Compound; Symmetry; Method; Result
hexagonal SiC; P-6m2, No. 187; WC; "density of states within about 0.2 eV of the Fermi energy 0.293 states/eV per atom; mean Fermi speed 10.71 10⁵ m/s"
trigonal Zn4S3Se; P3m1, No. 156; DFT-PBE; formation energy from the elements -0.8 eV atom⁻¹